Computed values

## MgCuO2 (Cmme), point defect Au_Cu, 1 in 8
r2SCAN+SOC results
density of electronic states g(E) within roughly 0.4 eV on either side of the Fermi level: 0.250 states/eV per atom

## WPt6Au (P4/mmm), point defect W_Au^×, 32-atom cell
DFT (PBEsol) results
density of electronic states g(E) within roughly 0.4 eV on either side of the Fermi level: 0.721 states/eV per atom

## Ba4RhO (P2/m)
hybrid DFT (HSE06) results
density of electronic states g(E) within roughly 0.4 eV on either side of the Fermi level: 0.502 states/eV per atom

## Ta2NbIr (P4_2/mmc)
hybrid DFT (HSE06) results
density of electronic states g(E) within roughly 0.4 eV on either side of the Fermi level: 0.407 states/eV per atom

## Ga3NAsSb (Cm)
r2SCAN-L results
density of electronic states g(E) within roughly 0.4 eV on either side of the Fermi level: 0.105 states/eV per atom

## L10 CoPt (P4/mmm), point defect Ga_Pt, 1 in 16
DFT (r2SCAN) results
density of electronic states g(E) within roughly 0.4 eV on either side of the Fermi level: 0.800 states/eV per atom
spin polarisation of the electronic states near the Fermi level: -64.76 %
net spin magnetic moment per cell: 38.44 μB
maximum spin magnetic moment on a single atom: 2.185 μB

## VMo (Pmmn)
r2SCAN+D3(BJ)-ATM+SOC results
density of electronic states g(E) within roughly 0.4 eV on either side of the Fermi level: 0.830 states/eV per atom

## HfZrNb2N4 (C2/m), point defect F_N (next to 2 Hf, 3 Nb and 1 Zr), 6.25% F
DFT (r2SCAN) results
density of electronic states g(E) within roughly 0.4 eV on either side of the Fermi level: 0.267 states/eV per atom